Computed values

formula & space group & system & functional & remark & result \\
\hline
zinc-blende GaP & F-43m & Ge on P's site, net spin 1 μB at charge 0 and 0 μB at charge -1 & r²SCAN & depends on the cell's size; such barriers missed their lab check, and real ones can be far lower & Marcus capture barrier (hole capture at charge -1) 0.02 eV \\
amorphous InGaZnO₄ cooled from the melt at 3 K/ps & - & O atom (bonded to 2 In and 1 Ga; 2.90 Å from the defect) at an O vacancy holding two H (charge +2; as one H on metal and a hydroxyl; the missing O was bonded to 2 In and 2 Zn; nearest metals In at 2.1 Å, In at 2.1 Å, Zn at 2.2 Å, Zn at 2.5 Å and Ga at 3.4 Å) & r²SCAN & not checked against measurements; a learned potential made the glass; without the cell's charged background, about 0.2 eV higher per unit of positive charge; with the core hole its sign may differ & initial-state O 1s binding-energy shift (relative to its element's mean in the defect-free film) 0.30 eV; initial-state O 1s binding-energy shift (relative to the same atom without the defect) 0.23 eV \\
borophosphosilicate glass with three B and two P to 14 Si (modelled as Si28B6P4O75) & - & reaction P-O + CH3OH → P-OCH3 + H-O of one molecule with one P-O bond, at one 1.56 Å bond picked for a low transition state, with the attacked P bonded to 4 O, and the leaving O to 1 P and 1 Si at an angle of 147° to the bond & r2SCAN+rVV10 & the glass is a bond-switching model; the highest of 2 saddles; the H passes by way of another atom; a higher saddle may lie on the way & zero-point correction to the transition-state energy (relative to the free gas and the empty glass) -0.05 eV \\
hexagonal La₂O₃ & P3̄m1 & complex of Al replacing La and the O self-interstitial, charge +1, spin 1/2, about C1 symmetry, nucleus: O with 1 Al at 1.83 Å and 3 La at 2.49 to 2.58 Å, 2.4 Å from the atom with the most spin & HSE06 & - & net p spin on the atom (in its PAW sphere) 0.095 electrons \\
amorphous mixed oxide of indium, gallium and zinc in the atomic proportions 3:1:1 & - & In atom (bonded to 5 O at 2.01 to 2.27 Å), defect-free, quenched sample 7 & LAK on r2SCAN geometries & such values missed their lab check, which had only other elements; a learned potential made the glass & quadrupole coupling C_Q of ¹¹⁵In -228 MHz \\
amorphous In-Zn oxide (In:Zn = 5:1) & - & Zn atom (bonded to 4 O; 3.83 Å from the defect) at an O vacancy (charge 0; the missing O was bonded to 3 In; nearest metals In at 1.7 Å, In at 1.8 Å, In at 2.1 Å, In at 3.5 Å and In at 3.8 Å) & LAK on r2SCAN geometries & such values missed their lab check; a learned potential made the glass; it may ionize in a larger cell; the sign means little, as η is near 1 & quadrupole coupling C_Q of ⁶⁷Zn 16.1 MHz \\
β-Si₃N₄(0001) functionalized with NH₂ at 6.0/nm² and NH at 6.0/nm² & - & band of the N-H stretch of weakly hydrogen-bonded NH bonded to two Si (one mode per cell) at the reacting site after the step N-H* + Hf(OMe)4 → N-Hf(OMe)3* + MeOH, 1.5 nm² cell & PBEsol & such values missed their lab check in r2SCAN+rVV10; the product may have lower forms & harmonic wavenumber 3363 cm-1 \\
SiH3(NMe2) adsorbed on fluorinated rutile SnO2(110), with 4.7 terminal F and 4.7 bridging F per nm² & - & coverage 0.78 per nm², intact & rev-vdW-DF2//r2SCAN+rVV10 & not checked against measurements; the gap nearly closes, so it's sensitive to the cell and method; depends on the slab's thickness; at best metastable, as a reacted form is lower in r2SCAN+rVV10 & adsorption energy (negative if bound) -1.19 eV \\
w-Al₀.₆₇Sc₀.₃₃N(0001) capacitor (Al(111) electrodes, shorted, V = 0) & - & 8 cation planes thick, ordered alloy with zigzag chains of the rarer cation, fcc Al strained to fit the film, abrupt single-domain model, polarized from bottom to top, with one N vacancy in the layer of cation plane 3 from the bottom, one per 55 Å², neutral cell, planes counted from the interface that the polarization points away from & r2SCAN+rVV10 & not checked against measurements; an electrode reconstructed & mean cation Bader charge in cation plane 1 2.21 e; mean cation Bader charge in cation plane 2 2.22 e; mean cation Bader charge in cation plane 3 1.98 e; mean cation Bader charge in cation plane 4 2.22 e; mean cation Bader charge in cation plane 5 2.23 e; mean cation Bader charge in cation plane 6 2.22 e \\
dimerized Si(100)-(2×1) with one terminal Si-Cl bond per dimer atom & - & etch step (*Si)2(*SiCl)SnCl + Cl2(g) → (*Si)2SnCl2 + *SiCl2 (Cl2 breaking the Sn-Si dimer bond; Sn in place of the reacting Si atom), 1.18 nm² cell & rev-vdW-DF2//r2SCAN+rVV10 & r2SCAN+rVV10 missed its lab check on barriers; a lower path may exist; a spin crossing wasn't calculated; a state is metallic, and so sensitive to the k-mesh; its electronic state is in doubt & activation barrier (from the adsorbed state) 0.86 eV; transition-state energy (relative to the separated reactants) 0.61 eV; overall barrier (largest rise from any state to a later one) 0.86 eV \\
tin-doped AlAs (F-43m) with a dopant concentration of 6.8×10²⁰ atoms/cm³ (3.12% of the aluminum replaced) & - & periodic array of neutral dopants, at the undoped r2SCAN lattice, no spin-orbit coupling & HSE06 on r2SCAN geometries & not checked against measurements; unreliable, as the coarse k-mesh may polarize the carriers falsely; its carriers are neither clearly free nor bound & magnetic moment per dopant 0.95 μB; magnetic moment on Sn 0.13 μB; magnetic moment on Sn's neighbors 0.16 μB \\
As vacancy with added N near the interface of Al₂O₃ on In₀.₅Ga₀.₅As(001) terminated by arsenic & - & 1.1 Å into the In0.5Ga0.5As from interface 1, the upper As-terminated (001) face of In0.5Ga0.5As against Al2O3 & HSE06 & one site in one model; not checked against measurements & binding energy (positive if bound) relative to a free N atom (charge 0 before and after) 5.67 eV; binding energy (positive if bound) relative to a free N atom (Fermi level at the VBM of In0.5Ga0.5As) 4.40 eV; binding energy (positive if bound) relative to a free N atom (Fermi level at mid-gap of In0.5Ga0.5As) 4.99 eV; binding energy (positive if bound) relative to a free N atom (Fermi level at the CBM of In0.5Ga0.5As) 5.25 eV \\
monoclinic HfO2 & P21/c & N on O's site next to interstitial Cu, charge -1, spin 1/2, on the O site with 4 Hf at a mean 2.20 Å, about C1 symmetry, nucleus: O with 4 Hf at 2.06 to 2.34 Å and 1 Cu at 2.24 Å, 2.24 Å from the atom with the most spin & HSE06 & this charge is never the stable one & isotropic ¹⁷O hyperfine coupling a -43.1 MHz; axial ¹⁷O hyperfine coupling b (A∥ = a + 2b) -9.36 MHz; quadrupole coupling eQVzz/h of ¹⁷O 1.20 MHz; field-gradient asymmetry η 0.19; net spin on the atom (in its Voronoi cell) 0.068 electrons; net s spin on the atom (in its PAW sphere) 0.005 electrons \\
gas-phase dissociation PtCl2(PMe3) → PtCl(PMe3) + Cl & - & - & ωB97M-V//ωB97X-D3(BJ) & not checked against measurements; includes a large, rough spin-orbit shift & bond dissociation energy at 0 K 3.34 eV \\
a-HfO₂ on a-Al₂O₃ & - & Hf atom (bonded to 6 O at 2.05 to 2.26 Å; 2.6 Å from the defect's centre; 3.4 Å into the amorphous HfO2 from the interface) at an O vacancy (charge 0; 5.1 Å into the amorphous HfO2 from the interface) in a stack & PBEsol ΔSCF on HSE06 geometries & atoms' shifts narrowly missed their lab check; one small model of the interface; the frozen core made Hf's shifts 21% too large in test molecules & core-level Hf 4f binding-energy shift (relative to the same atom without the defect) -0.58 eV; initial-state part of the Hf 4f shift (relative to the same atom without the defect) -0.19 eV; final-state (screening) part of the Hf 4f shift (relative to the same atom without the defect) -0.39 eV \\
zinc-blende ZnSe & F4̄3m & As replacing Se, in its lowest form at each charge & r²SCAN & not checked against measurements & relaxation volume (charge -1, Fermi level at the valence band top) -0.1 Å³; relaxation volume (charge -1, Fermi level at the conduction band bottom) -10.7 Å³; slope of the formation energy with tensile biaxial strain in the (001) plane (charge -1, Fermi level at the valence band top) 0 meV/%; slope of the formation energy with tensile strain under uniaxial stress along [110] (charge -1, Fermi level at the valence band top) 0 meV/% \\
gaseous AsH2(NHMe) & - & name: (methylamino)arsine & G0W0@ωB97X-D3(BJ)//ωB97X-D3(BJ) & not checked against measurements & binding energy of occupied level 9 (counted from the highest, with levels of like energy grouped) 22.0 eV; binding energy of occupied level 10 (counted from the highest, with levels of like energy grouped) 27.5 eV \\
(001) surface of SnF₄ & - & reaction Sn* + 4 F* + 3 Ga(NMe2)3(g) → Sn vacancy + SnF(NMe2)3(g) + 3 GaF(NMe2)2(g) at a top Sn atom (originally bonded to 6 F), 1.65 nm² cell & HSE06-D3(BJ)//r2SCAN+rVV10 & r2SCAN+rVV10 missed its lab check on which materials etch & overall reaction energy per atom removed 3.31 eV \\
InP & F4̄3m & substitutional In on the P site at the In-core 30° Shockley partial, Burgers vector 1/6⟨112⟩, line along ⟨110⟩, glide plane (111), core structure: glide set, with its core atoms paired along the line, one defect per 16.7 Å of line & r²SCAN & - & distance from In to its nearest atom (at the core, charge 0) 2.67 Å; Löwdin charge of In (at the core, charge 0) -0.32 e; distance of its best site from the core's centre (charge 0) 2.2 Å; excess Voronoi volume of its best site in the clean core (charge 0) 0.0 % \\
short-circuited TiN(111)/Hf₀.₅Zr₀.₅O₂(001)/TiN(111) capacitor with a polar Pca2_1 film and Ti-terminated electrodes & - & 8 cation planes thick, ordered alloy, rock-salt TiN strained to fit the film, abrupt single-domain model, polarization counted from cubic fluorite, with Ta in place of all the outermost cations and 1/2 O added for each outermost cation at its top interface & r2SCAN+rVV10 & not checked against measurements & difference between the polarities in the two interfaces' mean electron barrier (polarized up minus down) 0.21 eV; energy difference between the polarities (polarized up minus down) -0.55 J/m²; voltage on the top electrode that makes both polarities equally stable (to first order) 0.55 V \\
amorphous ternary oxide containing indium and gallium in a mole ratio of 1 to 5 & - & O atom (bonded to 3 Ga; 2.83 Å from the defect) at an O vacancy holding two H (charge +2; as one H on metal and a hydroxyl; the missing O was bonded to 3 Ga; nearest metals Ga at 1.9 Å, Ga at 1.9 Å, Ga at 3.1 Å, Ga at 3.8 Å and Ga at 3.9 Å) & LAK on r2SCAN geometries & such values missed their lab check; a learned potential made the glass & quadrupole coupling C_Q of ¹⁷O 3.57 MHz \\
MgO & Fm-3m & vacancy of Mg, net spin 4 μB at charge +2 and 3 μB at charge +1 & DD-r2SCAN & the spin is unsure & mass-weighted displacement ΔQ between the charge states (+2/+1) 1.61 amu^½ Å; largest displacement of an atom between the charge states (+2/+1) 0.15 Å \\
amorphous ternary oxide containing indium and zinc in a mole ratio of 1 to 3 & - & O atom (neighbours Zn at 1.90 Å (which has 4 O), Zn at 1.92 Å (4 O), Zn at 2.01 Å (4 O), Zn at 2.06 Å (5 O)), defect-free, quenched sample 5, 1 eV broadening, energy scale calibrated to ZnO's measured peak & r2SCAN with half a core hole & such values missed their lab check; a learned potential made the glass & onset of the O K-edge absorption (where the cross-section reaches 0.25 Mb) 531.94 eV; centroid of the O K-edge absorption (over 528 to 548 eV) 539.14 eV; peak energy of the O K-edge absorption (1st of 3 peaks) 534.4 eV; peak energy of the O K-edge absorption (2nd of 3 peaks) 542.0 eV; peak energy of the O K-edge absorption (3rd of 3 peaks) 544.3 eV \\
MgAl₂O₄ & Fd3̄m & spinel structure, in shear on (111) along [11-2], other stresses relaxed & PBEsol & the same calculation in r2SCAN missed its lab check; in r2SCAN an instability sets in before the peak & ideal shear strength (first peak of the true stress) 23.0 GPa \\